First-principles data

Within r2SCAN+rVV10, the reaction Mg-O-H* + Zr(NMe2)4 → Mg-O-Zr(NMe2)3* + HNMe2 (next cycle's ligand exchange; following O-H* + MgCp2 → O-Mg(C5H5)* + CpH and then O-Mg(C5H5)* + H2O → O-Mg(OH)* + CpH; the grafted Mg is bonded to two O and one OH of the surface) on (101) surface of α-cristobalite SiO2 with 4.9 Q³ silanols per nm² (A_cell = 1.63 nm²) (remark: not checked against measurements; the starting surface has a lower form) is found to have a reaction energy (from the separated reactants to the separated products) of -1.52 eV, a reaction energy (from the separated reactants to the adsorbed products, before desorption) of -2.80 eV and a desorption energy of the gaseous product of 1.28 eV.
Within DD-PBE0 on HSE06 geometries, a nearest-neighbor La_Hf–H_i pair in polar orthorhombic HfO2 [Pca2_1, #29] (charge +1, spin 1/2, about C1 symmetry, nucleus: O with 1 O at 2.07 Å, 2 Hf at 2.09 to 2.11 Å and 1 La at 2.30 Å, with the most spin) (remark: a lower, rearranged state exists; the electron may be partly the host's own) is found to have an isotropic ¹⁷O hyperfine coupling a of -56.0 MHz, an axial ¹⁷O hyperfine coupling b (A∥ = a + 2b) of -85.1 MHz, a quadrupole coupling eQVzz/h of ¹⁷O of -8.66 MHz and a net spin on the atom (in its Voronoi cell) of 0.514 electrons.